DFT results

TiCpCl3 adsorbed on N/Ti-terminated TiN(100)
functional: r2SCAN+rVV10//rev-vdW-DF2
remark: the same calculation in rev-vdW-DF2 missed its lab check
adsorption energy (negative if bound): -2.55 eV
formation energy (against Ti(s), CH4(g), HCl(g) and H2(g)): -0.98 eV

halite-structured Al0.75Sc0.25N with a cation-site Mg occupancy of 2.08% and an anion-site O occupancy of 2.08%, stress-free, one quasi-random Al35Sc12MgN47O cell
functional: DFT-r2SCAN
remark: the same calculation in r2SCAN+rVV10 missed its lab check
energy relative to the wurtzite phase: 192.5 meV per formula unit

gaseous ZrCpF3⁻, doublet, anion of: (cyclopentadienyl)trifluorozirconium
functional: ωB97X-D3(BJ)
largest F-Zr-F angle: 130 degrees

near-interface oxygen vacancy in a-ZrO2/a-Al2O3, 5.2 Å into the amorphous Al2O3 from interface 2, at a site bonded to 3 Al
functional: TASK
remark: one site in one model; shallow levels aren't counted; a lower structure may be missing
stable charge with the Fermi level at the VBM of amorphous ZrO2: 2 e
stable charge with the Fermi level at the CBM of amorphous ZrO2: 0.00 e